Calculated properties

1. Eu5Pb3 (space group I4/mcm): r2SCAN fractional change in magnetic moment per fractional change in volume 0.01, bulk modulus 30.8 GPa
2. HgNi2Br6 (space group P-31m): r2SCAN+U+rVV10 shifted to the HSE06 gap energy at which direct absorption first reaches 1 per micrometre 3.41 eV, computed energy difference ΔE (absorption onset minus band gap) 0.05 eV, energy at which direct absorption first reaches 10 per micrometre 3.95 eV, 589 nm absorption coefficient due to k-conserving transitions 0.00 per μm, limiting efficiency of a 0.5-micrometre-thick solar cell based on the direct absorption spectrum 1.6 %
3. Cs2SeBr4Cl2 (space group I4/mmm): r2SCAN+rVV10 modulus of the chlorine nuclear quadrupole coupling e²Qq/h 42.7 MHz, highest pure quadrupole resonance frequency of chlorine 21.3 MHz
4. YIrCu4 (space group F-43m): r2SCAN unscreened free-electron (Drude) plasma energy 3.38 eV, energy of the lowest plasmon mode 8.64 eV, quasi-static Q_LSPR (−ε_1/ε_2) at 633 nm 0.05, solar absorptance of an opaque sample 39 %, VLT (10 nm film) 19 %, average imaginary part of the interband relative permittivity (800–2500 nm) 40
5. Y5Pt2Au (space group I4/mcm): r2SCAN per-atom electron population of the occupied Y(4d) states 2.0, Y 4d-band center vs. E_F (occupied states) -2.15 eV, per-atom electron population of the occupied Pt(5d) states 8.9, Pt 5d-band center vs. E_F (occupied states) -3.84 eV, per-atom electron population of the occupied Au(5d) states 9.6, Au 5d-band center vs. E_F (occupied states) -4.83 eV
6. Sc2Rh3Ir3B4 (space group P2/m): r2SCAN elastic constant C11 398 GPa, elastic constant C12 194 GPa, elastic constant C13 143 GPa, elastic constant C22 396 GPa, elastic constant C23 200 GPa, elastic constant C33 408 GPa
7. Pu2H2TeSe (space group P-3m1): r2SCAN computed band gap of the insulating spin channel 1.83 eV
8. C14H19N3 (space group P21): r2SCAN+rVV10 shifted to the HSE06 gap static index of refraction (electronic only) 1.69, high-frequency dielectric constant 2.85, refractive index at a wavelength of 589 nm 1.72, long-wavelength refractive-index anisotropy 0.089, birefringence at 589 nm 0.097, Abbe value 35
9. Ca6Bi3P (space group P21/c): r2SCAN+rVV10 mean Bader charge on calcium atoms 1.40 e, mean Bader charge on bismuth atoms -2.08 e, mean Bader charge on phosphorus atoms -2.18 e
10. FeRu2(CO)6Cl6·8H2O (space group P-1): r2SCAN+U+rVV10 average QTAIM atomic volume of Fe 9.6 Å3, average QTAIM atomic volume of Ru 12.8 Å3, average QTAIM atomic volume of H 2.1 Å3, average QTAIM atomic volume of C 9.4 Å3, average QTAIM atomic volume of O 18.2 Å3, average QTAIM atomic volume of Cl 30.6 Å3
11. C15H14CoN2O4 (space group P-1): r2SCAN+rVV10 shifted to the HSE06 gap static index of refraction (electronic only) 1.76, high-frequency dielectric constant 3.09, refractive index at a wavelength of 589 nm 1.82, long-wavelength refractive-index anisotropy 0.365, birefringence at 589 nm 0.470, Abbe value 12
12. Sr8Pd3Ag2 (space group Cmmm): r2SCAN DOS(E_F) 0.48 per eV per atom
13. La6O5N (space group C2/m): r2SCAN VLT (10 nm film) 82 %, hyperbolic window width 0.00 eV, average imaginary part of the interband relative permittivity (800–2500 nm) 1.1
14. MgBr6 (space group P-1): r2SCAN+rVV10 shifted to the HSE06 gap computed energy difference ΔE (absorption onset minus band gap) 0.12 eV, energy at which direct absorption first reaches 10 per micrometre 2.92 eV, 589 nm absorption coefficient due to k-conserving transitions 0.00 per μm, limiting efficiency of a 0.5-micrometre-thick solar cell based on the direct absorption spectrum 9.4 %
15. LiRh2Ga (space group Fm-3m): r2SCAN orbital-resolved DOS at E_F for Rh 4d (eV⁻¹ per Rh atom) 0.73, orbital-resolved DOS at E_F for Ga 4s (eV⁻¹ per Ga atom) 0.070, orbital-resolved DOS at E_F for Ga 4p (eV⁻¹ per Ga atom) 0.33
16. Ca4Ag3Al (space group Pmm2): r2SCAN formation energy per atom -0.3 eV/atom
17. Mg30FeNbO32 (space group P4/mmm): r2SCAN+U distance to the convex hull 70 meV/atom, crystallographic density D_x 3.82 g/cm^3
18. Ti5AuIn4 (space group P4/mmm): r2SCAN per-atom electron population of the occupied Ti(3d) states 2.9, Ti 3d-band center vs. E_F (occupied states) -1.38 eV, per-atom electron population of the occupied Au(5d) states 9.5, Au 5d-band center vs. E_F (occupied states) -5.24 eV, per-atom electron population of the occupied In(5s) states 1.1, In 5s-band center vs. E_F (occupied states) -6.33 eV
19. ZnNiTiO4 (space group Imma): r2SCAN+U EFG tensor eigenvalue V_zz for Zn -1.67 ×10²¹ V/m², η_Q(Zn) 0.95, modulus of the zinc nuclear quadrupole coupling e²Qq/h 4.92 MHz, highest pure quadrupole resonance frequency of zinc 1.31 MHz, EFG tensor eigenvalue V_zz for Ni 3.45 ×10²¹ V/m², η_Q(Ni) 0.10
20. MnTa4S8 (space group P63/mmc): r2SCAN G-modulus 51.5 GPa, Young's modulus of elasticity 125 GPa, ν 0.21, crystallographic density D_x 7.08 g/cm^3, bulk modulus 62.9 GPa, Ranganathan–Ostoja-Starzewski anisotropy index 1.3
21. AcIrBeN (space group P4/nmm): r2SCAN volume per atom 16 Å³/atom
22. LaFeO3 (space group Imma): r2SCAN Néel transition temperature 686 K, MFA critical temperature T_c 925 K, Curie–Weiss θ -853 K, width of the magnon spectrum 107 meV, maximum magnon velocity 38 km s⁻¹; vs measured: LaFeO3 (Pnma): Néel temperature = 738 K, Curie-Weiss temperature = -2000 K (very approximate, Curie-Weiss law poorly obeyed)
23. HfSnO4 (space group I-4m2): r2SCAN linear pressure coefficient of E_g 42.5 meV/GPa, computed band gap volume deformation potential -7.75 eV, computed hydrostatic deformation potential of the lowest direct gap (dE/d ln V) -9.75 eV, bulk modulus 182 GPa
24. Fe2(TeO3)Cl2 (space group P21/m): HSE06 computed E_g^dir 3.25 eV, computed electronic band gap E_g with SOC included 3.21 eV